crystal & case & theory & remark & standard Gibbs energy change (ΔG°, 25 °C) [kJ mol⁻¹] \\
\hline
aqueous conversion of [Ti(C4H5O6)(OH)2(H2O)2]⁺ (distorted octahedral, singlet, ligand bound by 1 alcohol O and 1 alcohol OH, protonated at carboxyl O ×2 and coordinated alcohol O) to [Ti(C4H4O6)(OH)(H2O)3]⁺ (octahedral, singlet, ligand bound by 1 alcohol O and 1 carboxyl O, protonated at alcohol O and carboxyl O) & balanced by liquid water; ligand, in any protonation state: L-tartrate & ωB97M-V/SMD//B3LYP-D4 with no outer waters & not checked against measurements & -1.8 \\
aqueous conversion of [RuO3(C2H5NO2)(H2O)] (trigonal bipyramidal, triplet, ligand bound by 1 amine N, protonated at carboxyl O) to [RuO2(C2H5NO2)(OH)2] (trigonal bipyramidal, singlet, ligand bound by 1 carboxyl O, protonated at amine N) & balanced by liquid water; ligand, in any protonation state: glycinate & r²SCAN-D4/SMD//B3LYP-D4 with no outer waters & not checked against measurements & -3.4 \\
aqueous conversion of [MoO2(C4H4O5)(OH)(H2O)]⁻ (distorted octahedral, singlet, ligand bound by 1 alcohol O and 1 carboxyl O, protonated at carboxyl O) to [MoO2(C4H4O5)(OH)]⁻ (octahedral, singlet, ligand bound by 1 alcohol O and 2 carboxyl O, protonated at carboxyl O) & balanced by liquid water; ligand, in any protonation state: L-malate & ωB97M-V/SMD//B3LYP-D4 with no outer waters & not checked against measurements & -8.4 \\